{"compound": "BaLa5Sb6", "space_group": "C2/m, no. 12", "system": "(010) surface plane, t_film = 6.9 Å", "method": "HSE06", "remark": "doubtful: it includes the strain energy of another functional's geometry", "surface energy σ [J/m²]": 1.0}
{"compound": "SrMg4Ag2", "space_group": "P4_2/mnm, no. 136", "system": "(001) surface plane, t_film = 4.6 Å", "method": "r²SCAN", "surface energy σ [J/m²]": 0.8}
{"compound": "MgLaZnIn2", "space_group": "I-4m2, no. 119", "system": "(100) surface plane, t_film = 9.0 Å", "method": "PBEsol", "surface energy σ [J/m²]": 1.0}
{"compound": "MoAl4", "space_group": "I4/m", "system": "(101) surface, 12.4 Å film", "method": "PBEsol", "surface energy σ [J/m²]": 1.7}